With r²SCAN+rVV10, we obtain for rhombohedral CdIn₄P₄S in R3m (evaluated at temperature T = 600 K) a median mean free path of heat carriers of 79 nm, a median group velocity of heat-carrying phonons of 2.2 km s⁻¹ and a median phonon lifetime (heat-carrying modes) of 33 ps.

With r²SCAN+U, we obtain for triclinic CuMn₂(PO₄)₃ in P1̄ (evaluated at temperature T = 300 K) a median mean free path of heat carriers of 1.9 nm, a median group velocity of heat-carrying phonons of 2.0 km s⁻¹ and a median phonon lifetime (heat-carrying modes) of 1.1 ps.

Calculations on coesite (silicon dioxide) (evaluated at temperature T = 600 K) with DFT-r2SCAN yield a median mean free path of heat carriers of 7.6 nm, a median group velocity of heat-carrying phonons of 3.6 km s⁻¹ and a median phonon lifetime (heat-carrying modes) of 2.4 ps.

Calculations on orthorhombic Sr₃MnAs₃ (strontium manganese arsenide) in Pnma (evaluated at temperature T = 600 K) with r²SCAN+rVV10 yield a median mean free path of heat carriers of 6.3 nm, a median group velocity of heat-carrying phonons of 1.9 km s⁻¹ and a median phonon lifetime (heat-carrying modes) of 3.5 ps.

Calculations on orthorhombic Sm₂TiO₅ (evaluated at temperature T = 300 K) with DFT-r2SCAN yield a median mean free path of heat carriers of 73 nm, a median group velocity of heat-carrying phonons of 3.0 km s⁻¹ and a median phonon lifetime (heat-carrying modes) of 23 ps.

Calculations on orthorhombic Sr₂CuF₆ (strontium copper fluoride) in Cmce (evaluated at temperature T = 300 K) with DFT-r2SCAN yield a median mean free path of heat carriers of 14 nm, a median group velocity of heat-carrying phonons of 2.4 km s⁻¹ and a median phonon lifetime (heat-carrying modes) of 4.8 ps.

With DFT-r2SCAN, we obtain for orthorhombic dicopper tin trisulfide (Cu₂SnS₃) in Cmc2₁ (evaluated at temperature T = 300 K) a median mean free path of heat carriers of 150 nm, a median group velocity of heat-carrying phonons of 2.2 km s⁻¹ and a median phonon lifetime (heat-carrying modes) of 60 ps.

With DFT-r2SCAN, we obtain for CuAu2F8 in P21/c (at 300 K) a median mean free path of heat carriers of 13 nm, a median group velocity of heat-carrying phonons of 1.6 km s⁻¹ and a median phonon lifetime (heat-carrying modes) of 7.4 ps.